DFT results

Crystal & Space group & System & Functional & Remark & Result \\
\hline
Al(CH3)2Cl adsorbed on Al-terminated γ-TiAl(110) precovered with 4.4 N(CH3)2 per nm² & - & 1.37 nm² cell & optB88-vdW//rev-vdW-DF2 & the same calculation in rev-vdW-DF2 missed its lab check on clean surfaces; it binds differently on the clean surface & change in adsorption energy from the clean surface (positive if weaker) 0.63 eV \\
titanium diboride & P6/mmm & vacancy-mediated Ir diffusion, on Ti's site, paired with a vacancy of Ti, rich limits set by the pure elements or spontaneous vacancies, ignoring other compounds & PBEsol on r2SCAN geometries & the same calculation in r2SCAN missed its lab check; may not be converged with the cell's size; diffusion in real samples may be far faster & activation energy of diffusion with equilibrium vacancies (Ti-rich) 10.45 eV; activation energy of diffusion with equilibrium vacancies (B-rich) 7.06 eV \\